Simulation summary

## wurtzite BP(10-10), d<sub>slab</sub> = 8.3 Å
AM05 results
E<sub>vac</sub> − E<sub>CBM</sub>: 4.3 eV

## face-centered cubic Ag(1 1 1), d<sub>slab</sub> = 21.1 Å
MEAM (force field) results
γ<sub>surf</sub>: 0.8 J/m2
experiment: Ag (Fm-3m): mean surface energy = 1.14 J/m²